Computed values

r²SCAN+rVV10 predicts that Ac2O2Te in Amm2 has an E_form of -3.25 eV atom⁻¹. r²SCAN+rVV10 predicts that Nb9Pd in Cmmm has an E_form of -0.07 eV atom⁻¹. PBEsol gives Ca2BaPN in Cc, No. 9 an E_form of -0.97 eV atom⁻¹. r²SCAN+rVV10 gives Ga2Hg3S2Br4 in Pnnm, No. 58 an E_form of -0.65 eV atom⁻¹. r²SCAN gives Cs2SnO3 (cesium stannate) in Cmcm, No. 63 an E_form of -1.75 eV atom⁻¹. r²SCAN predicts that Nb4TaHf in P-3m1, No. 164 has an E_form of 0.04 eV atom⁻¹. r²SCAN predicts that In4PdLa in Cmcm, No. 63 has an E_form of -0.64 eV atom⁻¹. PBEsol gives Cr3Sc2Si4 in Pnma, No. 62 an E_form of -0.65 eV atom⁻¹. r²SCAN predicts that RhNbSb in P63mc, No. 186 has an E_form of -0.35 eV atom⁻¹. r²SCAN predicts that HfO2 in Pbcn has an E_form of -3.77 eV atom⁻¹. When HfO2 (phase not stated) is measured, the formation enthalpy is -1113 kJ/mol (298 K). r²SCAN+U predicts that WO3 (tungstic oxide) in R3c, No. 161 has an E_form of -2.19 eV atom⁻¹. Measurements on WO3 (P21/c) find a formation enthalpy of -201.45 kcal/mol (298 K, yellow form). r²SCAN predicts that BiHg3Sr in Cm, No. 8 has an E_form of -0.38 eV atom⁻¹. r²SCAN+rVV10 gives AsTeI in Pc, No. 7 an E_form of -0.09 eV atom⁻¹. r²SCAN gives ThRu2Zn2 in I4/mmm an E_form of -0.23 eV atom⁻¹. r²SCAN gives L21 Co2MnTi an E_form of -0.38 eV atom⁻¹. r²SCAN predicts that NaYPO4F in C2/m, No. 12 has an E_form of -3.21 eV atom⁻¹.